Formula  Symmetry  Method  Formation energy [eV per atom]
C24H16Cl2Cu2N2O2  No. 2  r2SCAN+rVV10  -0.10